Within HSE06, Ag<sub>2</sub>Sb<sub>2</sub>MnSe<sub>6</sub> (C2/c, no. 15) is found to have a density of states within about 0.4 eV of the Fermi level of 0.331 states/eV per atom, a spin polarisation near the Fermi level of 31.51 % and a largest spin moment on one atom of 4.354 μB.
Ti<sub>3</sub>PtS<sub>4</sub>Te<sub>4</sub> (P2/m, no. 10) (at the lattice parameters of Hf<sub>3</sub>PtS<sub>4</sub>Te<sub>4</sub>) was studied in v2-sregTM, where its density of states within about 0.4 eV of the Fermi level equals 0.426 states/eV per atom.
Within WC, Hf<sub>2</sub>Mn<sub>4</sub>Al<sub>3</sub> (P-3m1, no. 164) (spin-paired calculation) is found to have a density of states within about 0.4 eV of the Fermi level of 1.264 states/eV per atom and an energy relative to the ferromagnetic start of 91.73 meV per Mn atom.
TaW<sub>3</sub>Se<sub>8</sub> (P-6m2, no. 187) (+1% uniaxial deformation along [11-20]) was studied in HSE06+D3(BJ), where its density of states within about 0.4 eV of the Fermi level equals 0.150 states/eV per atom.
Within AM05+U, LuPo (R-3m, no. 166) is found to have a density of states within about 0.4 eV of the Fermi level of 0.603 states/eV per atom.
Within r2SCAN, In<sub>7</sub>GaN<sub>5</sub>Sb<sub>3</sub> (R3m, no. 160) is found to have a density of states within about 0.4 eV of the Fermi level of 0.203 states/eV per atom.
AmP (R-3m) was studied in PBEsol+SOC (remark: not the ground state), where its density of states within about 0.4 eV of the Fermi level equals 1.857 states/eV per atom, its largest spin moment on one atom equals 5.617 μB and its largest orbital moment on one atom, in size equals 1.169 μB.
Within r2SCAN, Nb3W4Mo (I4/mmm) is found to have a density of states within about 0.4 eV of the Fermi level of 0.515 states/eV per atom.